Within r2SCAN + harmonic transition-state theory, migration of the B interstitial in aluminum (Fm3̄m, No. 225) (remark: this method missed its lab check on diffusivities) is found to have a log10 diffusivity (m²/s, T = 100 °C) of -19.7, a log10 diffusivity (m²/s, T = 400 °C) of -13.4, a log10 diffusivity (m²/s, T = 800 °C) of -10.5, a diffusion activation energy Q (from the slope of the Arrhenius plot at 400 °C) of 1.05 eV and a log10 D_0 (D_0 in m²/s, T = 400 °C) of -5.6.
Within r2SCAN+rVV10 + harmonic transition-state theory on rescaled r2SCAN geometries and vibrations, migration of the H interstitial in ditantalum nitride (P3̄1m, No. 162) (tunneling neglected, along the fastest diffusion direction, which lies in the (001) plane) (remark: not checked against measurements; reaching this path from the most stable site may cost more) is found to have a log10 diffusivity (m²/s, T = 100 °C) of -13.7, a log10 diffusivity (m²/s, T = 400 °C) of -10.5, a log10 diffusivity (m²/s, T = 800 °C) of -9.1, a diffusion activation energy Q (from the slope of the Arrhenius plot at 400 °C) of 0.52 eV and a log10 D_0 (D_0 in m²/s, T = 400 °C) of -6.6.
Migration of the H interstitial in scandium trialuminide (Pm3̄m, No. 221) (quantum tunnelling not included) was studied in r2SCAN+rVV10 + harmonic transition-state theory on rescaled r2SCAN geometries and vibrations (remark: not checked against measurements), where its log10 diffusivity (m²/s, T = 100 °C) equals -9.1, its log10 diffusivity (m²/s, T = 400 °C) equals -8.0, its log10 diffusivity (m²/s, T = 800 °C) equals -7.6, its diffusion activation energy Q (from the slope of the Arrhenius plot at 400 °C) equals 0.17 eV and its log10 D_0 (D_0 in m²/s, T = 400 °C) equals -6.8.
Within RPBE + harmonic transition-state theory on rescaled r2SCAN geometries and vibrations, O migration by the interstitial mechanism in Pd2Si (P-62m) (in the fastest direction, along [001]) (remark: not checked against measurements; one saddle of the network is mostly a move of host atoms, with an assumed prefactor; reaching this path from the most stable site may cost more) is found to have a log10 diffusivity (m²/s, T = 100 °C) of -19.7, a log10 diffusivity (m²/s, T = 400 °C) of -14.0, a log10 diffusivity (m²/s, T = 800 °C) of -11.3, a diffusion activation energy Q (from the slope of the Arrhenius plot at 400 °C) of 0.95 eV and a log10 D_0 (D_0 in m²/s, T = 400 °C) of -6.9.
Migration of the H interstitial in Ti₂AlC (titanium aluminum carbide) (P6₃/mmc, No. 194) (over-barrier hopping only, D_min direction [001]) was studied in PBEsol + harmonic transition-state theory on rescaled r2SCAN geometries and vibrations (remark: not checked against measurements), where its log10 diffusivity (m²/s, T = 100 °C) equals -31.8, its log10 diffusivity (m²/s, T = 400 °C) equals -19.8, its log10 diffusivity (m²/s, T = 800 °C) equals -14.4, its diffusion activation energy Q (from the slope of the Arrhenius plot at 400 °C) equals 1.97 eV and its log10 D_0 (D_0 in m²/s, T = 400 °C) equals -5.1.
Within PBEsol + harmonic transition-state theory on rescaled r2SCAN geometries and vibrations, migration of the H interstitial in iridium monosilicide (Pnma, No. 62) (over-barrier hopping only, D_min direction [100]) (remark: not checked against measurements) is found to have a log10 diffusivity (m²/s, T = 100 °C) of -13.1, a log10 diffusivity (m²/s, T = 400 °C) of -10.1, a log10 diffusivity (m²/s, T = 800 °C) of -8.8, a diffusion activation energy Q (from the slope of the Arrhenius plot at 400 °C) of 0.48 eV and a log10 D_0 (D_0 in m²/s, T = 400 °C) of -6.5.
Within r2SCAN + harmonic transition-state theory, a single H atom inserted into amorphous Ru₅₀Ta₅₀ (averaged over cells, tunneling neglected) (remark: this method missed its lab check on diffusion barriers; for H in metallic glasses such barriers are mostly above the measured ones; a learned potential made the glass; may be off by several orders of magnitude) is found to have a log₁₀[D(25 °C)/(m²/s)] of -16.0, a log₁₀[D(100 °C)/(m²/s)] of -14.1 and a log₁₀[D(400 °C)/(m²/s)] of -10.6.
Within RPBE + harmonic transition-state theory on rescaled r2SCAN geometries and vibrations, migration of the N interstitial in titanium monosilicide (Pnma, No. 62) (fastest direction: [010]) (remark: not checked against measurements) is found to have a log10 diffusivity (m²/s, T = 100 °C) of -19.4, a log10 diffusivity (m²/s, T = 400 °C) of -13.7, a log10 diffusivity (m²/s, T = 800 °C) of -11.0, a diffusion activation energy Q (from the slope of the Arrhenius plot at 400 °C) of 0.94 eV and a log10 D_0 (D_0 in m²/s, T = 400 °C) of -6.6.
Migration of the C interstitial in cobalt (Fm3̄m, No. 225) (ferromagnetic state) was studied in r2SCAN + harmonic transition-state theory on rescaled RPBE geometries and vibrations (remark: the same calculation in RPBE missed its lab check on diffusivities; this functional tends to overestimate metals' moments), where its log10 diffusivity (m²/s, T = 100 °C) equals -27.8, its log10 diffusivity (m²/s, T = 400 °C) equals -17.9, its log10 diffusivity (m²/s, T = 800 °C) equals -13.3, its diffusion activation energy Q (from the slope of the Arrhenius plot at 400 °C) equals 1.65 eV and its log10 D_0 (D_0 in m²/s, T = 400 °C) equals -5.5.
Migration of the H interstitial in molybdenum monocarbide (P6̄m2, No. 187) (without tunneling correction, fastest diffusion direction [001]) was studied in r2SCAN+rVV10 + harmonic transition-state theory on rescaled r2SCAN geometries and vibrations (remark: not checked against measurements; the barrier along one axis is at rougher settings; one hop wasn't confirmed by a DFT saddle, so a barrier may be higher), where its log10 diffusivity (m²/s, T = 100 °C) equals -11.5, its log10 diffusivity (m²/s, T = 400 °C) equals -9.0, its log10 diffusivity (m²/s, T = 800 °C) equals -7.7, its diffusion activation energy Q (from the slope of the Arrhenius plot at 400 °C) equals 0.44 eV and its log10 D_0 (D_0 in m²/s, T = 400 °C) equals -5.7.
Within r2SCAN + harmonic transition-state theory, migration of the H interstitial in rhodium silicide (Pnma, No. 62) (near-isotropic, value for the fastest direction, excluding tunneling) (remark: not checked against measurements) is found to have a log10 diffusivity (m²/s, T = 100 °C) of -12.2, a log10 diffusivity (m²/s, T = 400 °C) of -9.4, a log10 diffusivity (m²/s, T = 800 °C) of -8.3, a diffusion activation energy Q (from the slope of the Arrhenius plot at 400 °C) of 0.44 eV and a log10 D_0 (D_0 in m²/s, T = 400 °C) of -6.1.
Within PBEsol + harmonic transition-state theory on rescaled r2SCAN geometries and vibrations, migration of the H interstitial in Ta₂AlC (tantalum aluminum carbide) (P6₃/mmc, No. 194) (tunneling neglected, along the fastest diffusion direction, which lies in the (001) plane) (remark: not checked against measurements) is found to have a log10 diffusivity (m²/s, T = 100 °C) of -13.4, a log10 diffusivity (m²/s, T = 400 °C) of -10.2, a log10 diffusivity (m²/s, T = 800 °C) of -8.8, a diffusion activation energy Q (from the slope of the Arrhenius plot at 400 °C) of 0.52 eV and a log10 D_0 (D_0 in m²/s, T = 400 °C) of -6.3.
Within PBEsol + harmonic transition-state theory on rescaled r2SCAN geometries and vibrations, migration of the H interstitial in tantalum (Im3̄m, No. 229) (quantum tunnelling not included) (remark: the same calculation in r2SCAN missed its lab check on activation energies) is found to have a log10 diffusivity (m²/s, T = 100 °C) of -9.0, a log10 diffusivity (m²/s, T = 400 °C) of -8.0, a log10 diffusivity (m²/s, T = 800 °C) of -7.5, a diffusion activation energy Q (from the slope of the Arrhenius plot at 400 °C) of 0.18 eV and a log10 D_0 (D_0 in m²/s, T = 400 °C) of -6.7.
Migration of the H interstitial in molybdenum phosphide (P6̄m2, No. 187) (without tunneling correction, fastest diffusion direction [001]) was studied in RPBE + harmonic transition-state theory on rescaled r2SCAN geometries and vibrations (remark: not checked against measurements), where its log10 diffusivity (m²/s, T = 100 °C) equals -22.6, its log10 diffusivity (m²/s, T = 400 °C) equals -15.1, its log10 diffusivity (m²/s, T = 800 °C) equals -11.6, its diffusion activation energy Q (from the slope of the Arrhenius plot at 400 °C) equals 1.26 eV and its log10 D_0 (D_0 in m²/s, T = 400 °C) equals -5.7.
Migration of the N interstitial in niobium (Im3̄m, No. 229) was studied in r2SCAN + harmonic transition-state theory (remark: this method missed its lab check on diffusivities), where its log10 diffusivity (m²/s, T = 100 °C) equals -26.2, its log10 diffusivity (m²/s, T = 400 °C) equals -17.5, its log10 diffusivity (m²/s, T = 800 °C) equals -13.4, its diffusion activation energy Q (from the slope of the Arrhenius plot at 400 °C) equals 1.45 eV and its log10 D_0 (D_0 in m²/s, T = 400 °C) equals -6.6.
Within PBEsol + harmonic transition-state theory on rescaled r2SCAN geometries and vibrations, migration of the P interstitial in copper (Fm3̄m, No. 225) (remark: not checked against measurements; most of the impurity would be trapped at vacancies, so a measured diffusivity would be lower) is found to have a log10 diffusivity (m²/s, T = 100 °C) of -15.5, a log10 diffusivity (m²/s, T = 400 °C) of -11.7, a log10 diffusivity (m²/s, T = 800 °C) of -10.0, a diffusion activation energy Q (from the slope of the Arrhenius plot at 400 °C) of 0.62 eV and a log10 D_0 (D_0 in m²/s, T = 400 °C) of -7.0.
Within r2SCAN+rVV10 + harmonic transition-state theory on rescaled r2SCAN geometries and vibrations, H migration by the interstitial mechanism in Mo2C (Pbcn) (no tunneling, in the slowest direction, along [100]) (remark: not checked against measurements) is found to have a log10 diffusivity (m²/s, T = 100 °C) of -21.5, a log10 diffusivity (m²/s, T = 400 °C) of -14.6, a log10 diffusivity (m²/s, T = 800 °C) of -11.5, a diffusion activation energy Q (from the slope of the Arrhenius plot at 400 °C) of 1.13 eV and a log10 D_0 (D_0 in m²/s, T = 400 °C) of -6.1.
Migration of the P interstitial in copper dialuminide (I4/mcm, No. 140) (fastest direction: [001]) was studied in r2SCAN+rVV10 + harmonic transition-state theory on rescaled r2SCAN geometries and vibrations (remark: not checked against measurements; most of the impurity would be trapped at vacancies, so a measured diffusivity would be lower), where its log10 diffusivity (m²/s, T = 100 °C) equals -12.8, its log10 diffusivity (m²/s, T = 400 °C) equals -10.1, its log10 diffusivity (m²/s, T = 800 °C) equals -8.8, its diffusion activation energy Q (from the slope of the Arrhenius plot at 400 °C) equals 0.44 eV and its log10 D_0 (D_0 in m²/s, T = 400 °C) equals -6.7.
a single N atom inserted into amorphous TaN (averaged over cells, tunneling neglected) was studied in r2SCAN + harmonic transition-state theory (remark: not checked against measurements; the glass itself settled at a site, which makes this unsure; a most stable site has a host atom moved to another place, and a lower one may have been missed; exchange with the host's own atoms wasn't searched, and may be easier; for H in metallic glasses such barriers are mostly above the measured ones; a learned potential made the glass; may be off by several orders of magnitude), where its log₁₀[D(25 °C)/(m²/s)] equals -59.0, its log₁₀[D(100 °C)/(m²/s)] equals -48.4 and its log₁₀[D(400 °C)/(m²/s)] equals -29.7.
Migration of the Cl interstitial in Ru-Al compound Ru₂Al₃ (I4/mmm, No. 139) (easiest diffusion direction, lying in (001)) was studied in RPBE + harmonic transition-state theory on rescaled r2SCAN geometries and vibrations (remark: not checked against measurements; most of the impurity would be trapped at vacancies, so a measured diffusivity would be lower; reaching this path from the most stable site may cost more), where its log10 diffusivity (m²/s, T = 100 °C) equals -25.9, its log10 diffusivity (m²/s, T = 400 °C) equals -17.2, its log10 diffusivity (m²/s, T = 800 °C) equals -13.1, its diffusion activation energy Q (from the slope of the Arrhenius plot at 400 °C) equals 1.45 eV and its log10 D_0 (D_0 in m²/s, T = 400 °C) equals -6.3.
Migration of the Cl interstitial in tantalum carbide (Fm3̄m, No. 225) (resting state: Cl_C + kicked-out C) was studied in RPBE + harmonic transition-state theory on rescaled r2SCAN geometries and vibrations (remark: not checked against measurements; the small cell strains the interstitial, raising its energy; the small cell strains the saddle, raising its energy; a lower path may have been missed; most of the impurity would be trapped at vacancies, so a measured diffusivity would be lower), where its log10 diffusivity (m²/s, T = 100 °C) equals -52.1, its log10 diffusivity (m²/s, T = 400 °C) equals -32.2, its log10 diffusivity (m²/s, T = 800 °C) equals -23.0, its diffusion activation energy Q (from the slope of the Arrhenius plot at 400 °C) equals 3.30 eV and its log10 D_0 (D_0 in m²/s, T = 400 °C) equals -7.4.
Migration of the B interstitial in ruthenium aluminide (Pm3̄m, No. 221) was studied in r2SCAN+rVV10 + harmonic transition-state theory on rescaled r2SCAN geometries and vibrations (remark: not checked against measurements), where its log10 diffusivity (m²/s, T = 100 °C) equals -24.5, its log10 diffusivity (m²/s, T = 400 °C) equals -16.1, its log10 diffusivity (m²/s, T = 800 °C) equals -12.1, its diffusion activation energy Q (from the slope of the Arrhenius plot at 400 °C) equals 1.40 eV and its log10 D_0 (D_0 in m²/s, T = 400 °C) equals -5.6.
Within r2SCAN + harmonic transition-state theory, migration of the Cl interstitial in titanium nitride (Fm3̄m, No. 225) (resting state: Cl_N + kicked-out N) (remark: not checked against measurements; the small cell strains the interstitial, raising its energy; the small cell strains the saddle, raising its energy; most of the impurity would be trapped at vacancies, so a measured diffusivity would be lower) is found to have a log10 diffusivity (m²/s, T = 100 °C) of -44.6, a log10 diffusivity (m²/s, T = 400 °C) of -28.1, a log10 diffusivity (m²/s, T = 800 °C) of -20.5, a diffusion activation energy Q (from the slope of the Arrhenius plot at 400 °C) of 2.74 eV and a log10 D_0 (D_0 in m²/s, T = 400 °C) of -7.6.
Migration of the O interstitial in TiAlN₂ (titanium aluminum nitride) (I4₁/amd, No. 141) (O on the N site with that atom kicked out in the ground state, along the fastest diffusion direction, in the (001) plane) was studied in r2SCAN + harmonic transition-state theory (remark: not checked against measurements; most of the impurity would be trapped at vacancies, so a measured diffusivity would be lower), where its log10 diffusivity (m²/s, T = 100 °C) equals -38.8, its log10 diffusivity (m²/s, T = 400 °C) equals -24.6, its log10 diffusivity (m²/s, T = 800 °C) equals -18.1, its diffusion activation energy Q (from the slope of the Arrhenius plot at 400 °C) equals 2.35 eV and its log10 D_0 (D_0 in m²/s, T = 400 °C) equals -7.1.
He migration by the interstitial mechanism in TiSi2 (Fddd) (with a the shortest axis and c the longest, in the fastest direction, along [001]) was studied in RPBE + harmonic transition-state theory on rescaled r2SCAN geometries and vibrations (remark: not checked against measurements; most of the impurity would be trapped at vacancies, so a measured diffusivity would be lower), where its log10 diffusivity (m²/s, T = 100 °C) equals -9.4, its log10 diffusivity (m²/s, T = 400 °C) equals -8.1, its log10 diffusivity (m²/s, T = 800 °C) equals -7.4, its diffusion activation energy Q (from the slope of the Arrhenius plot at 400 °C) equals 0.23 eV and its log10 D_0 (D_0 in m²/s, T = 400 °C) equals -6.4.
Migration of the H interstitial in tantalum nitride (P6̄m2, No. 187) (without tunneling correction, fastest diffusion direction [001]) was studied in r2SCAN+rVV10 + harmonic transition-state theory on rescaled r2SCAN geometries and vibrations (remark: not checked against measurements), where its log10 diffusivity (m²/s, T = 100 °C) equals -28.4, its log10 diffusivity (m²/s, T = 400 °C) equals -18.1, its log10 diffusivity (m²/s, T = 800 °C) equals -13.2, its diffusion activation energy Q (from the slope of the Arrhenius plot at 400 °C) equals 1.72 eV and its log10 D_0 (D_0 in m²/s, T = 400 °C) equals -5.2.
Migration of the H interstitial in iridium oxide (P4₂/mnm, No. 136) (over-barrier hopping only, D_min direction, lying in the (001) plane) was studied in r2SCAN + harmonic transition-state theory (remark: not checked against measurements), where its log10 diffusivity (m²/s, T = 100 °C) equals -29.3, its log10 diffusivity (m²/s, T = 400 °C) equals -18.9, its log10 diffusivity (m²/s, T = 800 °C) equals -14.1, its diffusion activation energy Q (from the slope of the Arrhenius plot at 400 °C) equals 1.73 eV and its log10 D_0 (D_0 in m²/s, T = 400 °C) equals -6.0.
a single C atom inserted into amorphous TiSi (averaged over cells, tunneling neglected) was studied in RPBE + harmonic transition-state theory on rescaled r2SCAN geometries and vibrations (remark: not checked against measurements; for H in metallic glasses such barriers are mostly above the measured ones; a learned potential made the glass; may be off by several orders of magnitude), where its log₁₀[D(25 °C)/(m²/s)] equals -41.2, its log₁₀[D(100 °C)/(m²/s)] equals -34.2 and its log₁₀[D(400 °C)/(m²/s)] equals -21.9.
Within PBEsol + harmonic transition-state theory on rescaled r2SCAN geometries and vibrations, migration of the H interstitial in dititanium nitride (P4₂/mnm, No. 136) (without tunneling correction, fastest diffusion direction [001]) (remark: not checked against measurements; rough, as the barrier is comparable to kT) is found to have a log10 diffusivity (m²/s, T = 100 °C) of -6.9, a log10 diffusivity (m²/s, T = 400 °C) of -6.6, a log10 diffusivity (m²/s, T = 800 °C) of -6.4, a diffusion activation energy Q (from the slope of the Arrhenius plot at 400 °C) of 0.05 eV and a log10 D_0 (D_0 in m²/s, T = 400 °C) of -6.2.
Migration of the B interstitial in molybdenum (Im3̄m, No. 229) was studied in r2SCAN + harmonic transition-state theory (remark: this method missed its lab check on diffusivities), where its log10 diffusivity (m²/s, T = 100 °C) equals -23.7, its log10 diffusivity (m²/s, T = 400 °C) equals -16.1, its log10 diffusivity (m²/s, T = 800 °C) equals -12.5, its diffusion activation energy Q (from the slope of the Arrhenius plot at 400 °C) equals 1.27 eV and its log10 D_0 (D_0 in m²/s, T = 400 °C) equals -6.6.
Within r2SCAN + harmonic transition-state theory, migration of the O interstitial in tungsten (Im3̄m, No. 229) (remark: this method missed its lab check on diffusivities) is found to have a log10 diffusivity (m²/s, T = 100 °C) of -8.8, a log10 diffusivity (m²/s, T = 400 °C) of -8.0, a log10 diffusivity (m²/s, T = 800 °C) of -7.6, a diffusion activation energy Q (from the slope of the Arrhenius plot at 400 °C) of 0.15 eV and a log10 D_0 (D_0 in m²/s, T = 400 °C) of -6.9.
Migration of the Cl interstitial in Sc-Al compound ScAl (Pm3̄m, No. 221) was studied in r2SCAN + harmonic transition-state theory (remark: not checked against measurements; most of the impurity would be trapped at vacancies, so a measured diffusivity would be lower), where its log10 diffusivity (m²/s, T = 100 °C) equals -25.4, its log10 diffusivity (m²/s, T = 400 °C) equals -16.8, its log10 diffusivity (m²/s, T = 800 °C) equals -12.9, its diffusion activation energy Q (from the slope of the Arrhenius plot at 400 °C) equals 1.42 eV and its log10 D_0 (D_0 in m²/s, T = 400 °C) equals -6.2.